Computed values

Nb migration along the hcp Ru (112̄1)[11̄00] symmetric tilt GB / GGA-PBEsol (remark: the same calculation in r2SCAN missed its lab check) / migration barrier of the pair of substitutional Nb and a vacancy on Ru sites (along [1-100]) 1.64 eV / migration barrier of the pair of substitutional Nb and a vacancy on Ru sites (along [11-2-6]) 1.64 eV